Calculated properties

Compound; System; Functional; Remark; Result
the reaction CHC* → C2* + H* on Mo(321); -; harmonic transition-state theory on rev-vdW-DF2; this method missed its lab check on barriers; "log10 k_fwd (s⁻¹) at 200 °C 6.6; log10 k_fwd (s⁻¹) at 300 °C 7.7; log10 k_fwd (s⁻¹) at 400 °C 8.6; log₁₀(k_−1/s⁻¹), reverse step, per site with θ = 1 for each reacting adsorbate, T = 300 °C 4.8"
reaction CO₂* → CO* + O* on Ru(0001) precovered with 5.9 CO per nm²; 1.02 nm² cell; harmonic transition-state theory on optB88-vdW//rev-vdW-DF2; the same calculation in rev-vdW-DF2 missed its lab check on clean surfaces' barriers; "log10 k_fwd (s⁻¹) at 200 °C 11.1; log10 k_fwd (s⁻¹) at 300 °C 11.6; log10 k_fwd (s⁻¹) at 400 °C 11.9; log₁₀(k_−1/s⁻¹), reverse step, per site with θ = 1 for each reacting adsorbate, T = 300 °C -0.7"
reaction Rh(C2H4)(acac)* → Rh(acac)* + C2H4* on Rh(111); acac: acetylacetonate; harmonic transition-state theory on rev-vdW-DF2; "this method missed its lab check on barriers; the saddle has no imaginary mode on a rigid slab"; "log10 k_fwd (s⁻¹) at 200 °C 10.7; log10 k_fwd (s⁻¹) at 300 °C 11.1; log10 k_fwd (s⁻¹) at 400 °C 11.5; log₁₀(k_−1/s⁻¹), reverse step, per site with θ = 1 for each reacting adsorbate, T = 300 °C 12.0"
WOCl(ads) → WO(ads) + Cl(ads) on Si-terminated tetragonal WSi₂(112); -; harmonic transition-state theory on optB88-vdW//rev-vdW-DF2; the same calculation in rev-vdW-DF2 missed its lab check on barriers; "log10 k_fwd (s⁻¹) at 200 °C 6.4; log10 k_fwd (s⁻¹) at 300 °C 7.4; log10 k_fwd (s⁻¹) at 400 °C 8.1; log₁₀(k_−1/s⁻¹), reverse step, per site with θ = 1 for each reacting adsorbate, T = 300 °C 7.7"
MoI₂(ads) → MoI(ads) + I(ads) on Si-terminated tetragonal MoSi₂(112); -; harmonic transition-state theory on r²SCAN+rVV10//rev-vdW-DF2; the same calculation in rev-vdW-DF2 missed its lab check on barriers; "log10 k_fwd (s⁻¹) at 200 °C 7.6; log10 k_fwd (s⁻¹) at 300 °C 8.4; log10 k_fwd (s⁻¹) at 400 °C 9.0; log₁₀(k_−1/s⁻¹), reverse step, per site with θ = 1 for each reacting adsorbate, T = 300 °C 10.3"
AlH₃I + TaI₄ → TaHI₄ + AlH₂I reaction with all species adsorbed on Al-terminated Al₃Ta(110); -; harmonic transition-state theory on r²SCAN+rVV10//rev-vdW-DF2; the same calculation in rev-vdW-DF2 missed its lab check on barriers; "base-10 logarithm of the per-site forward rate constant in s⁻¹ at 200 °C and unit coverages 3.4; base-10 logarithm of the per-site forward rate constant in s⁻¹ at 300 °C and unit coverages 5.1; base-10 logarithm of the per-site forward rate constant in s⁻¹ at 400 °C and unit coverages 6.3; log₁₀(k_−1/s⁻¹), reverse step, per site with θ = 1 for each reacting adsorbate, T = 300 °C 4.9"
surface reaction Ni(TMEDA)Cl₂(ads) + Al(C₂H₅)₃(ads) → Ni(TMEDA)Cl(ads) + Al(C₂H₅)₃Cl(ads) on NiAl(110) with Al/Ni termination; tmeda: tetramethylethylenediamine; harmonic transition-state theory on r²SCAN+rVV10//rev-vdW-DF2; "the same calculation in rev-vdW-DF2 missed its lab check on barriers; only an estimate, as no saddle converged; further bonds break past the saddle"; "base-10 logarithm of the per-site forward rate constant in s⁻¹ at 200 °C and unit coverages 5.6; base-10 logarithm of the per-site forward rate constant in s⁻¹ at 300 °C and unit coverages 6.7; base-10 logarithm of the per-site forward rate constant in s⁻¹ at 400 °C and unit coverages 7.5; log₁₀(k_−1/s⁻¹), reverse step, per site with θ = 1 for each reacting adsorbate, T = 300 °C 4.0"
F* + Si₃H₈* → HF* + SiH₃SiH₂SiH₂* on Ru/Si-terminated CsCl-type RuSi(110); -; harmonic transition-state theory on r²SCAN+rVV10//rev-vdW-DF2; "the same calculation in rev-vdW-DF2 missed its lab check on barriers; an adsorbate has partly split; a lower minimum lies just before the saddle"; "base-10 logarithm of the per-site forward rate constant in s⁻¹ at 200 °C and unit coverages -2.5; base-10 logarithm of the per-site forward rate constant in s⁻¹ at 300 °C and unit coverages 0.2; base-10 logarithm of the per-site forward rate constant in s⁻¹ at 400 °C and unit coverages 2.1"
elementary step *SiClF₂ → *SiF₂ + *Cl on the Ni/Si-terminated (010) facet of NiSi in the cell setting with b < a < c; -; harmonic transition-state theory on r²SCAN+rVV10//rev-vdW-DF2; the same calculation in rev-vdW-DF2 missed its lab check on barriers; "log10 k_fwd (s⁻¹) at 200 °C 10.9; log10 k_fwd (s⁻¹) at 300 °C 11.2; log10 k_fwd (s⁻¹) at 400 °C 11.5; log₁₀(k_−1/s⁻¹), reverse step, per site with θ = 1 for each reacting adsorbate, T = 300 °C 6.4"
dissociation of adsorbed SiF into adsorbed F and Si on Ir(211); -; harmonic transition-state theory on optB88-vdW//rev-vdW-DF2; the same calculation in rev-vdW-DF2 missed its lab check on barriers; "log10 k_fwd (s⁻¹) at 200 °C -7.0; log10 k_fwd (s⁻¹) at 300 °C -3.5; log10 k_fwd (s⁻¹) at 400 °C -1.0; log₁₀(k_−1/s⁻¹), reverse step, per site with θ = 1 for each reacting adsorbate, T = 300 °C 6.8"
reaction dmap* → CH3N(CH3)CH2C(CH3)O* + H* on Al-terminated θ-CuAl2(001); dmap: 1-dimethylamino-2-propoxide; harmonic transition-state theory on r²SCAN+rVV10//rev-vdW-DF2; "the same calculation in rev-vdW-DF2 missed its lab check on barriers; the saddle has no imaginary mode on a rigid slab"; "log10 k_fwd (s⁻¹) at 200 °C -5.9; log10 k_fwd (s⁻¹) at 300 °C -2.6; log10 k_fwd (s⁻¹) at 400 °C -0.2; log₁₀(k_−1/s⁻¹), reverse step, per site with θ = 1 for each reacting adsorbate, T = 300 °C 0.5"
the reaction CH3N* → CH2N* + H* on Ni(111); -; harmonic transition-state theory on r²SCAN+rVV10//rev-vdW-DF2; the same calculation in rev-vdW-DF2 missed its lab check on barriers; "log10 k_fwd (s⁻¹) at 200 °C 6.1; log10 k_fwd (s⁻¹) at 300 °C 7.3; log10 k_fwd (s⁻¹) at 400 °C 8.1; log₁₀(k_−1/s⁻¹), reverse step, per site with θ = 1 for each reacting adsorbate, T = 300 °C 6.5"
decomposition of adsorbed CH₃C(N)NCO to adsorbed CH₃CN and adsorbed NCO on the Cu(111) surface; -; harmonic transition-state theory on rev-vdW-DF2; this method missed its lab check on barriers; "log10 k_fwd (s⁻¹) at 200 °C 7.5; log10 k_fwd (s⁻¹) at 300 °C 8.6; log10 k_fwd (s⁻¹) at 400 °C 9.3; log₁₀(k_−1/s⁻¹), reverse step, per site with θ = 1 for each reacting adsorbate, T = 300 °C 5.7"
decomposition of adsorbed Al(CH₃)Cl to adsorbed AlCl and adsorbed CH₃ on Al/Co-terminated CoAl(110); -; harmonic transition-state theory on r²SCAN+rVV10//rev-vdW-DF2; "the same calculation in rev-vdW-DF2 missed its lab check on barriers; the slab's lower magnetic state isn't used"; "log10 k_fwd (s⁻¹) at 200 °C 8.5; log10 k_fwd (s⁻¹) at 300 °C 9.0; log10 k_fwd (s⁻¹) at 400 °C 9.3; log₁₀(k_−1/s⁻¹), reverse step, per site with θ = 1 for each reacting adsorbate, T = 300 °C 6.5"
elementary step Al(CH₃)F* + * → Al(CH₃)* + F* on RuAl(100) with Al termination; -; harmonic transition-state theory on optB88-vdW//rev-vdW-DF2; the same calculation in rev-vdW-DF2 missed its lab check on barriers; "log10 k_fwd (s⁻¹) at 200 °C 3.9; log10 k_fwd (s⁻¹) at 300 °C 5.4; log10 k_fwd (s⁻¹) at 400 °C 6.4; log₁₀(k_−1/s⁻¹), reverse step, per site with θ = 1 for each reacting adsorbate, T = 300 °C 11.0"
surface reaction SiHF_ad → SiH_ad + F_ad on Si-precovered, Si-terminated C54-TiSi₂(111) (17.6 Si_ad nm⁻²); 1.36 nm² cell; harmonic transition-state theory on rev-vdW-DF2; "this method missed its lab check on clean surfaces' barriers; the surface itself rearranges; the layer rearranges into a lower form than its reference; the layer has a lower arrangement that the search missed; the search may have missed a lower arrangement of the layer"; "log10 k_fwd (s⁻¹) at 200 °C -0.5; log10 k_fwd (s⁻¹) at 300 °C 1.8; log10 k_fwd (s⁻¹) at 400 °C 3.5"
elementary step MoOI₄* + * → MoI₄* + O* on Mo₃Si(110) with Si termination; -; harmonic transition-state theory on rev-vdW-DF2; this method missed its lab check on barriers; "log10 k_fwd (s⁻¹) at 200 °C 8.6; log10 k_fwd (s⁻¹) at 300 °C 9.3; log10 k_fwd (s⁻¹) at 400 °C 9.8; log₁₀(k_−1/s⁻¹), reverse step, per site with θ = 1 for each reacting adsorbate, T = 300 °C 5.8; log10 of the reaction probability per gas-surface collision at 300 °C 0.0"
CH₂CCHCHCHCHCC* → CH₂CCHCH* + CHCHCC* on Si-terminated PtSi(011) (lattice parameters b < a < c); -; harmonic transition-state theory on rev-vdW-DF2; "this method missed its lab check on barriers; a much lower path may exist"; "log10 k_fwd (s⁻¹) at 200 °C -8.5; log10 k_fwd (s⁻¹) at 300 °C -4.9; log10 k_fwd (s⁻¹) at 400 °C -2.4; log₁₀(k_−1/s⁻¹), reverse step, per site with θ = 1 for each reacting adsorbate, T = 300 °C -6.9"
H loss from adsorbed Mo(NH)Cl₄ to give MoNCl₄* and H* on β-Mo₂N(001) with Mo/N termination; -; harmonic transition-state theory on rev-vdW-DF2; "this method missed its lab check on barriers; only an estimate, as no saddle converged; further bonds break past the saddle"; "log10 k_fwd (s⁻¹) at 200 °C -2.0; log10 k_fwd (s⁻¹) at 300 °C 0.9; log10 k_fwd (s⁻¹) at 400 °C 2.9; log₁₀(k_−1/s⁻¹), reverse step, per site with θ = 1 for each reacting adsorbate, T = 300 °C 1.5"
elementary step SiH₂CH₂CHCH₂* + * → SiHCH₂CHCH₂* + H* on CoSi₂(111) with Si termination; -; harmonic transition-state theory on optB88-vdW//rev-vdW-DF2; the same calculation in rev-vdW-DF2 missed its lab check on barriers; "log10 k_fwd (s⁻¹) at 200 °C 10.4; log10 k_fwd (s⁻¹) at 300 °C 10.9; log10 k_fwd (s⁻¹) at 400 °C 11.2; log₁₀(k_−1/s⁻¹), reverse step, per site with θ = 1 for each reacting adsorbate, T = 300 °C 8.8"
decomposition of adsorbed CH₃N(C)CH to adsorbed CH₃NC and adsorbed CH on the W(110) surface; -; harmonic transition-state theory on r²SCAN+rVV10//rev-vdW-DF2; the same calculation in rev-vdW-DF2 missed its lab check on barriers; "log10 k_fwd (s⁻¹) at 200 °C 8.5; log10 k_fwd (s⁻¹) at 300 °C 9.4; log10 k_fwd (s⁻¹) at 400 °C 10.0; log₁₀(k_−1/s⁻¹), reverse step, per site with θ = 1 for each reacting adsorbate, T = 300 °C -7.3"
reaction AlH(Cp)* → AlH* + (Cp)* on Al-terminated γ-TiAl(110); -; harmonic transition-state theory on r²SCAN+rVV10//rev-vdW-DF2; "the same calculation in rev-vdW-DF2 missed its lab check on barriers; the slab's lower magnetic state isn't used"; "log10 k_fwd (s⁻¹) at 200 °C 6.6; log10 k_fwd (s⁻¹) at 300 °C 7.6; log10 k_fwd (s⁻¹) at 400 °C 8.4; log₁₀(k_−1/s⁻¹), reverse step, per site with θ = 1 for each reacting adsorbate, T = 300 °C 9.6"